DFT results

formula & system & theory & remark & result \\
\hline
OH-terminated α-cristobalite SiO2(101) bearing 4.9 single Si–OH groups per square nanometer & N atom (in C9H23HfN3; bonded to 2 C and Hf; accepting an H bond from O; one of 2 alike) of the adsorbed product of the step O-Hf(NEtMe)3* + H → O-Hf(NEtMe)2(NMeCHMe)* + H2 (earlier: Hf(NEtMe)4 binds at O-H and loses NEtMe as HNEtMe), adsorbate coverage of 0.61 per nm² & r2SCAN on r2SCAN+rVV10 geometries & the product may have lower forms & Q_Bader of N (ground state) -1.29 e; Bader charge of N with the core hole (hole charge included) -1.20 e; adsorbate's uptake of Bader electrons in response to core ionisation (overstates the charge transfer) 0.15; CLS_max − CLS_min for N 1s over like atoms (initial state) 0.35 eV \\
β-Si3N4 & C-Ge pair (CN–GeSi), +1 charge state, on the 3-fold coordinated N site (N–Si = 1.73 Å) & DFT-r2SCAN & - & Bader charge of one N atom 2.9 Å from the defect center -2.33 e; Bader charge of one N atom 3.1 Å from the defect center -2.33 e; Bader charge of one N atom 3.2 Å from the defect center -2.33 e; Si Bader charge (mean of 2 atoms, 3.4 Å from defect centre) 3.09 e; Bader charge of one Si atom 3.5 Å from the defect center 3.08 e; Bader charge of one N atom 3.5 Å from the defect center -2.33 e \\
bare Cu(111) slab & N atom (bonded to 2 C and Hf, and to Cu of the surface; one of 3 alike) of intact adsorbed HfCp(NMe2)3, adsorbate coverage of 0.67 per nm² & r2SCAN on r2SCAN+rVV10 geometries & - & Q_Bader of N (ground state) -1.25 e; Bader charge of N with the core hole (hole charge included) -1.20 e; adsorbate's uptake of Bader electrons in response to core ionisation (overstates the charge transfer) 0.54 \\
2H-AlN & B-vacancy pair (BAl–VAl), charge state -3 & DFT-r2SCAN & - & Bader charge of one N atom 3.2 Å from the defect center -2.32 e; Bader charge of one Al atom 3.4 Å from the defect center 2.39 e; Bader charge of one N atom 3.5 Å from the defect center -2.33 e; Al Bader charge (mean of 4 atoms, 4.0 Å from defect centre) 2.39 e; Al Bader charge (mean of 2 atoms, 4.1 Å from defect centre) 2.39 e \\
Ru(0001)-(2×2) with 0.25 ML of O in hcp sites & N atom (bonded to 2 C and Zr, and to Ru of the surface) of intact adsorbed ZrCp(NMe2)3, adsorbate coverage of 0.99 per nm² & r2SCAN on r2SCAN+rVV10 geometries & - & Q_Bader of N (ground state) -1.15 e; Bader charge of N with the core hole (hole charge included) -1.17 e; adsorbate's uptake of Bader electrons in response to core ionisation (overstates the charge transfer) 0.62 \\
clean (10-10)-oriented GaN surface & N atom (in C6H18HfN3; bonded to 2 C and Hf, and to Ga of the surface; one of 2 alike) of the adsorbed product of the step Hf(NMe2)4 → Hf(NMe2)3* + NMe2*, adsorbate coverage of 1.01 per nm² & r2SCAN on r2SCAN+rVV10 geometries & the product may have lower forms & Q_Bader of N (ground state) -1.27 e; Bader charge of N with the core hole (hole charge included) -1.21 e; adsorbate's uptake of Bader electrons in response to core ionisation (overstates the charge transfer) 0.28; CLS_max − CLS_min for N 1s over like atoms (initial state) 0.08 eV \\
bare Mo(110) slab & N atom (bonded to O, and to 3 Mo of the surface) of intact adsorbed NO, adsorbate coverage of 0.89 per nm² & r2SCAN on r2SCAN+rVV10 geometries & - & Q_Bader of N (ground state) -0.74 e; Bader charge of N with the core hole (hole charge included) -0.76 e; adsorbate's uptake of Bader electrons in response to core ionisation (overstates the charge transfer) 0.87 \\